unterminated Ru(0001) vs. β-Si3N4(0001) functionalized with OH at 6.0/nm² and NH at 6.0/nm², initial uptake of tricarbonyl(trimethylenemethane)ruthenium after the inhibitor 3-hexyne (100 Pa; a full layer wherever it stays), 10 Pa precursor partial pressure by transition-state theory on rev-vdW-DF2//r²SCAN+rVV10 (no better than guessing on published processes) (remark: this method missed its lab check on sticking probabilities; first steps on ideal surfaces, not a film's selectivity; the slab has a lower form; this approach missed its lab check on selectivity; uptake on Ru(0001) is rough; uptake on hydroxylated Si3N4 may be too low) -> log10 of the uptake rate on Ru(0001) over that on hydroxylated Si3N4 at 150 °C -10.0